DFT results

Task: estimate the r²SCAN+rVV10 result for a neutral Te vacancy in Na2WTe4O12 (C2/c).
Answer: change of the net moment by a vacancy 0.00 μB

Q: What does r²SCAN+rVV10 give for Hf3ZrN (No. 8)?
A: The density is 11.42 g/cm³, the energy above competing phases is 41 meV/atom, the cohesive energy is 7.00 eV/atom and the states at Fermi level is 0.30 per eV per atom.

Q: What does r²SCAN+rVV10 give for a (10-17)-oriented surface of Sc2PTe (No. 166)?
A: The surface energy is 1.0 J/m².

Task: estimate the r2SCAN result for a (101)-oriented surface of Cu16Fe7ScSn8Se32 (No. 121).
Answer: surface energy 0.5 J/m²

Q: What does r²SCAN+rVV10 give for Sr2Cu2In (R-3m)?
A: The bulk modulus is 32 GPa.

Task: estimate the optB86b-vdW result for DyBr2Cl (No. 12).
Answer: formation energy -2.1 eV per atom

Task: estimate the r2SCAN result for CuSbSe (Pnma).
Answer: bulk modulus 58 GPa

Q: What does r2SCAN give for a (02-21)-oriented surface of Mg2Ni3P (No. 166) (treated as non-magnetic)?
A: The surface energy is 1.6 J/m².

Task: estimate the HSE06 result for La4CoO8 (No. 65) (remark: the magnetic order is undecided).
Answer: largest atomic moment 0.91 μB, magnetisation 0.00 T and lead of parallel spins over the best other order -1 meV per magnetic atom

Q: What does r2SCAN give for HgZn4TeSe4 (No. 44)?
A: The electronic permittivity by r2SCAN is 7.69.

Q: What does r²SCAN+D4 give for Ce2PI2 (No. 164)?
A: The formation energy is -1.7 eV per atom.

Task: estimate the PET-MAD result for a (103)-oriented surface of DyNi2As2 (No. 139).
Answer: adsorption energy of whole CH4 by a learned potential, which relaxed the structures -0.22 eV

Task: estimate the r²SCAN+rVV10, against HSE06's band edges result for interstitial Rh in W(N3)6 (P-3).
Answer: defect's deepest level, from the nearer band edge 0.78 eV

Task: estimate the r2SCAN result for the (10-1) surface of Zr2BeSi (P21/m).
Answer: surface energy 1.7 J/m²

Task: estimate the r2SCAN result for a (111)-oriented surface of ordered In1.5Ga0.5O3 (No. 206).
Answer: adsorption energy of whole H2 in r2SCAN -0.09 eV

Q: What does PET-MAD, on structures that it relaxed and DFT didn't give for the (10-12) surface of YMgNi2Ge2 (P-3m1) (remark: on (10−12), nearest to Ni and Y)?
A: The barrier to splitting gaseous NH3 by a learned potential, which relaxed the structures is 0.23 eV, the barrier to splitting adsorbed NH3 by a learned potential, which relaxed the structures is 1.29 eV, the transition-state energy for splitting NH3 by a learned potential, which relaxed the structures is 0.23 eV and the energy of NH3's fragments side by side by a learned potential, which relaxed the structures is -0.71 eV.